First-principles data

Crystal	System	Method	Remark	Result
gas-phase reaction PtCl2(CO)2 → PtCl2(CO) + CO	-	ωB97M(2)//PBE0-D3(BJ)	not checked against measurements	heat of reaction, ΔH, at 298 K 176.4 kJ/mol
amorphous In-Zn-O with In:Zn = 1:3	Zn atom (with a share of the trapped electrons; neighbours O at 1.85, 1.89 and 2.04 Å; nearest metal Zn at 2.61 Å; 1.92 Å from the defect) at an O vacancy (charge 0; the missing O was bonded to 1 In and 3 Zn; nearest metals Zn at 1.7 Å, In at 1.9 Å, Zn at 1.9 Å, Zn at 2.2 Å and Zn at 3.0 Å)	r2SCAN ΔSCF	not checked against measurements; a learned potential made the glass; it may ionize in a larger cell	Zn 2p binding energy relative to the average for zinc in the defect-free film -0.17 eV